crystal, space group, system, functional, remark, result, experiment
In7P2As4Sb, R3m, -, HSE06, -, calculated electronic band gap 0.00 eV, -
cyclododecasulfur (S), -, at 1.5 gigapascals, HSEsol, -, calculated electronic band gap 2.82 eV, S (Fddd) at ambient pressure: band gap = 2.6 eV (300 K)
Ag2HgSiSe4, Pmn21, -, r²SCAN, -, formation energy per atom -0.32 eV/atom, -
molybdenum ruthenium germanide MoRu4Ge3, I4/mmm, -, r²SCAN, doubtful, spin polarisation near the Fermi level 66.60 %, -
tungsten aluminum carbide W5Al2C3, R-3m, -, r²SCAN, -, density 13.15 g/cm^3; avg. NN distance r_NN 2.249 Å; unit-cell parameter a 3.022 Å; c 48.34 Å; average W-site bond length (first coordination sphere) 2.135 Å, -
Ag5CuO2Te, P4/mmm, -, r²SCAN, doubtful: it relaxed to a cell whose proportions differ from the given one's by over 8%, calculated electronic band gap 0.00 eV, -
LaAuSTe, R-3m, -, HSE06+D3(BJ), doubtful, calculated electronic band gap 0.20 eV, -
HfAg, P4/nmm, -, PBEsol, -, unit-cell parameter a 3.391 Å; c 6.519 Å; density 12.69 g/cm^3; avg. NN distance r_NN 2.851 Å, -